First-principles data

Task: estimate the r2SCAN result for Cu₂InAlSe₃S [P1].
Answer: rms displacement along one axis at 0 K (Cu) 0.055 Å, rms displacement along one axis at 0 K (In) 0.041 Å, rms displacement along one axis at 0 K (Al) 0.052 Å, rms displacement along one axis at 0 K (Se) 0.042 Å and rms displacement along one axis at 0 K (S) 0.051 Å

Task: estimate the r2SCAN+rVV10 with HSE06 band edges result for SiO₂(101̄0) (P3₂21) deposited on TaVO₅(100) (Pnma).
Answer: valence offset (film less substrate) -0.82 eV and conduction offset (film less substrate) 3.55 eV

Task: estimate the r2SCAN + SOC result for Ni₁₄IrGa [Amm2].
Answer: orbital moments (spins along c, Ir) 0.062 μB, orbital moments (spins along c, Ga) -0.001 μB and orbital moments (spins along a, Ir) 0.070 μB

Task: estimate the r2SCAN + SOC result for MgOs3B4 [Cmcm] (remark: The undoped crystal's own electrons and holes change the coefficient by 10 μV/K or more up to 10²¹ per cm³ at 300 K, up to 10²¹ at 600 K and up to 10²¹ at 900 K, and the second set's often at heavier doping and lower temperature too. Those values, of which some even have their sign reversed, hang on the overlap, and on giving electrons and holes the same relaxation time. r2SCAN can close a real gap. HSE06 gives these bands no gap).
Answer: undoped Seebeck coefficient (c, 300 K) 2 μV/K

Q: What does r2SCAN + SOC give for V₄PdPt₅ [P4/mmm]?
A: The magnetic anisotropy constant is -1.53 MJ/m³ and the magnetic anisotropy energy is -0.34 meV per magnetic atom.

Task: estimate the r2SCAN result for Sr₈N₄F₃ [C2/m].
Answer: volume 20.4 Å³ per atom

Q: What does HSE06 give for Ce2O2BrCl [P4mm]?
A: The sizes of the largest moments within atomic spheres (Ce) is 0.94 μB.

Task: estimate the r2SCAN+U result for CaNi₂(O₂)(PO₄)₂ [Fddd].
Answer: magnetic moment 0.13 μB per atom

Task: estimate the r2SCAN+rVV10 result for Ag₂HgGeTe₂S₂ [C2].
Answer: field gradient Vzz (Hg) 20.4 ×10²¹ V/m², field gradient's asymmetry (Hg) 0.76, quadrupole coupling size (Hg) 191 MHz and highest NQR line (Hg) 104 MHz

Task: estimate the r2SCAN + SOC result for free holes in chekhovichite (Bi₂Te₂O₅(TeO₃)₂) (remark: The holes are so heavy that they may hop rather than move in bands, which the calculation assumes).
Answer: Seebeck coefficient at 900 K (doping 1e+18 per cm³) 778 μV/K, Seebeck coefficient at 900 K (doping 1e+19 per cm³) 579 μV/K, Seebeck coefficient at 900 K (doping 1e+20 per cm³) 381 μV/K and Seebeck coefficient at 900 K (doping 1e+21 per cm³) 184 μV/K

Q: What does r2SCAN+rVV10 give for the Na(110)/Mo₂C(101) interface?
A: The work of separation is 1.39 J/m², the work of adhesion (at most twice the metal's surface energy) is 0.53 J/m² and the contact angle is 0 degrees.

Task: estimate the r2SCAN+rVV10 result for Ba₈SrAu₆ [R3̄].
Answer: quadrupole coupling size (Au) 61.8 MHz and highest NQR line (Au) 31.1 MHz

Q: What does r2SCAN with HSE06 band edges give for the Nb_Ga defect in Ba₂GaNbO₆ [Fm3̄m] (remark: further charges may be stable)?
A: The zero phonon line (hole capture at charge +1) is 3.87 eV, the relaxation energy (hole capture at charge +1) is 0.74 eV, the mean phonon energy (hole capture at charge +1) is 89 meV, the lower bound on the Huang Rhys factor (hole capture at charge +1) is 8.3, the classical barrier to nonradiative capture (hole capture at charge +1) is 3.31 eV and the emission peak if radiative (hole capture at charge +1) is 3.13 eV.

Task: estimate the r2SCAN with HSE06 band edges result for InAlAs₂(001) covered by Re₂P (remark: this method failed its lab check).
Answer: electron barrier 0.49 eV and hole barrier 0.87 eV

Q: What does r2SCAN give for Y3IrAu2In3 [P-62m]?
A: The field gradient Vzz (Ir) is 16.3 ×10²¹ V/m², the field gradient's asymmetry (Ir) is 0.00, the quadrupole coupling size (Ir) is 321 MHz and the highest NQR line (Ir) is 161 MHz.

Task: estimate the r2SCAN+rVV10 result for Ba₃SrNi [Cc].
Answer: field gradient Vzz (Sr) -3.11 ×10²¹ V/m², field gradient's asymmetry (Sr) 0.20, quadrupole coupling size (Sr) 22.9 MHz, highest NQR line (Sr) 3.81 MHz, field gradient Vzz (Ni) -1.80 ×10²¹ V/m² and field gradient's asymmetry (Ni) 0.33